Calculated properties

Cd2Si2BiAs3 [C2]; Boltzmann equation in r²SCAN; relative coherence contribution to the lattice thermal conductivity at 300 K (BTE, r2SCAN): 2.25 %; max-to-min anisotropy ratio of the phonon thermal conductivity at 300 K from r²SCAN BTE calculations: 1.22; smallest principal value of the lattice thermal conductivity tensor at 300 K from the Boltzmann transport equation with r²SCAN: 3.25 W/m-K; mean phonon Γ/ω at 300 K (r2SCAN BTE): 1.51 %; average lattice thermal conductivity at 300 K from the Boltzmann transport equation with r2SCAN: 3.54 W/m-K
ilmenite-type ZnTiO$_3$; Boltzmann equation in r²SCAN; relative coherence contribution to the lattice thermal conductivity at 300 K (BTE, r2SCAN): 9.00 %; max-to-min anisotropy ratio of the phonon thermal conductivity at 300 K from r²SCAN BTE calculations: 1.23; smallest principal value of the lattice thermal conductivity tensor at 300 K from the Boltzmann transport equation with r²SCAN: 5.23 W/m-K; mean phonon Γ/ω at 300 K (r2SCAN BTE): 3.20 %; r²SCAN-calculated mean κ$_{ph}$ at 300 K: 6 W/m-K
Sr$_2$Sc$_2$Ge$_2$O [I4/mmm]; Boltzmann equation in r²SCAN; relative coherence contribution to the lattice thermal conductivity at 300 K (BTE, r2SCAN): 2.04 %; mean phonon Γ/ω at 300 K (r2SCAN BTE): 1.17 %
InAlO$_3$ [P6$_3$/mmc]; Boltzmann equation in r²SCAN; relative coherence contribution to the lattice thermal conductivity at 300 K (BTE, r2SCAN): 1.00 %; max-to-min anisotropy ratio of the phonon thermal conductivity at 300 K from r²SCAN BTE calculations: 1.15; lowest directional κ$_L$ at 300 K (r2SCAN): 26.3 W/m-K; mean phonon Γ/ω at 300 K (r2SCAN BTE): 1.00 %; average lattice thermal conductivity at 300 K from the Boltzmann transport equation with r2SCAN: 28.91 W/m-K